Formula	Space group	Theory	Shear modulus [GPa]	Young's modulus [GPa]
ordered In₀.₈₇₅Al₀.₁₂₅P	#216	r²SCAN	36	92
FeCoPt2	P4/mmm	r²SCAN	94	246
Ti3PN	Cmcm	r²SCAN	124	309
Bi₈Se₃	#166	r²SCAN+D4	18	46
Ca₂Pd₄Al₃	#64	r²SCAN	34	92
wurtzite-derived Mg₂PN₃	-	r²SCAN+rVV10	94	237
Fe₃Ni₂N	#213	r²SCAN	86	228
YAlC	Cmcm	r²SCAN	74	181
TiP-type HfAs	P63/mmc	r²SCAN	72	184
MnFeSiO4	Pnma	r²SCAN+U	51	135
Er₄Ni₃Ge	#25	r²SCAN	27	74
Ni₂HfGe	#225	r²SCAN	22	64
LaY	#194	r²SCAN	22	51
ScAsS	#62	r²SCAN+rVV10	64	159
Nb₁₀Ge₇	#162	r²SCAN	97	247
Pd₄Ag₅	#139	r²SCAN	44	118
Sr₃MgTa₂O₉	#164	r²SCAN	95	236
Lu2MnTiO6	P21/c	r²SCAN+U	78	204
MgPd₃	#44	r²SCAN	45	122
Pt₂Te	#62	r²SCAN	22	63
LaPd2Ga3	P6/mmm	r²SCAN	50	131
GaAl2N3	Cm	r²SCAN+rVV10	125	313
Ag₃SnTe₄	#121	r²SCAN+rVV10	9	25
Mg₂CdTeSe₂	#44	r²SCAN+rVV10	15	41